Calculated properties

We ran MACE-MPA-0 (machine-learned potential) on Pt3YAs(100) surface in I4mm (slab thickness = 8.0 Å) and found that its E_surf is 1.14 J m-2.
We ran DFT-LDA on InCu2Ba(11-20) surface in R-3m (slab thickness = 9.0 Å) (remark: doubtful: it includes the strain energy of another functional's geometry) and found that its E_surf is 0.93 J m-2.
We ran PET-OMAD-S (machine-learned potential) on GaIn4Hf2(100) surface in P4/mbm (slab thickness = 15.0 Å) and found that its E_surf is 1.34 J m-2.
When Au2Pd6Zr(100) surface in C2/m (slab thickness = 12.6 Å) is calculated with BLYP (remark: doubtful: it includes the strain energy of another functional's geometry), the E_surf is 1.01 J m-2.
We ran hybrid DFT (HSE06) on Zn2SrCs2S4(010) surface in C2/m (slab thickness = 4.1 Å) and found that its E_surf is 0.39 J m-2.
We ran DFT (r2SCAN) on PtNbGe(001) surface in Pnma (slab thickness = 7.5 Å) and found that its E_surf is 1.86 J m-2.
When SnCaTeO6(11-20) surface in P312 (slab thickness = 10.6 Å) is calculated with hybrid DFT (HSE06), the E_surf is 1.39 J m-2.
When CoUP2(100) surface in P4/nmm (slab thickness = 5.5 Å) is calculated with DFT-LDA (remark: doubtful: it includes the strain energy of another functional's geometry), the E_surf is 2.02 J m-2.
When the (101) surface of PtTe in P42/mmc (3.4 Å film) is calculated with hybrid DFT (HSE06) (remark: doubtful: it includes the strain energy of another functional's geometry), the E_surf is 0.78 J m-2.
When Zn8Pt2Mn(010) surface in Immm (slab thickness = 10.5 Å) is calculated with hybrid DFT (HSE06) (remark: not the ground state; doubtful: it includes the strain energy of another functional's geometry), the E_surf is 0.79 J m-2.
We ran HSEsol on CuNb2CS2(11-20) surface in P3m1 (slab thickness = 10.0 Å) (remark: doubtful: it includes the strain energy of another functional's geometry) and found that its E_surf is 1.65 J m-2.
When CuAgCo2(100) surface in I4/mmm (slab thickness = 8.9 Å) is calculated with vdW-DF (remark: doubtful: it includes the strain energy of another functional's geometry), the E_surf is 1.44 J m-2.
We ran DFT (PBEsol) on Ni2Pd4Ge2Si(010) surface in Amm2 (slab thickness = 10.9 Å) and found that its E_surf is 1.80 J m-2.
When the (101) surface of CeCoGeH in P4/nmm (10.4 Å film) is calculated with hybrid DFT (HSE06) (remark: doubtful: it includes the strain energy of another functional's geometry), the E_surf is 1.48 J m-2.
When Al2Pt3(0001) surface in P63/mmc (slab thickness = 19.4 Å) is calculated with DFT (r2SCAN), the E_surf is 1.15 J m-2.
We ran hybrid DFT (HSE06) on ordered Hg0.5Zn0.5Se(010) surface in Cm (slab thickness = 10.3 Å) and found that its E_surf is 0.23 J m-2.